{"compound": "amorphous Ga-Zn-O with Ga:Zn = 5:1", "system": "11 non-hydroxyl O atoms (those within 4 Å of the defect) at interstitial H (charge +1; as a hydroxyl; nearest metals Ga at 2.3 Å, Ga at 2.4 Å, Ga at 2.7 Å, Ga at 2.9 Å and Ga at 3.1 Å)", "method": "DFT-r2SCAN", "remark": "not checked against measurements; a learned potential made the glass; without the cell's charged background, about 0.2 eV higher per unit of positive charge", "mean initial-state ΔEB(O 1s) relative to the same atoms with no defect [eV]": 0.00}
{"compound": "Cl substituting for Si at the coincidence interface of Si-terminated NiSi2(111) with O-terminated α-quartz SiO2(0001)", "system": "one solute atom per 0.88 nm², matched at 7:4 surface cells, rotated by 19.1°, SiO2 strained by 2.4% and 2.4%", "method": "DFT-r2SCAN", "remark": "not checked against measurements; an idealized interface, with no sites tried inside the SiO2; the partner has distorted; the solute relaxes over 1 Å off that site", "energy of the solute at its most stable segregation site minus that on a substitutional site in bulk NiSi2 [eV]": -3.28}
{"compound": "conversion of H2O and GeF2(OH)(GeH3) to GeH4 and GeF2(OH)2 in an aqueous medium", "system": "pure water as a continuum only, non-dissociated solutes at 1 mol/L", "method": "DLPNO-CCSD(T)/CBS//B3LYP-D4 plus ωB97M-V/SMD solvation", "remark": "checked against only a few measurements", "ΔrG(25 °C) [kJ mol⁻¹]": 15.1}
{"compound": "WF6 on α-cristobalite SiO2 (101) with 4.9 Si-H groups per square nanometre", "system": "not dissociated, surface concentration 0.61E14 cm-2", "method": "r²SCAN+rVV10", "shortest non-bonded adsorbate W to surface O distance [angstrom]": 3.84, "largest W-F bond length change upon adsorption [angstrom]": 0.002}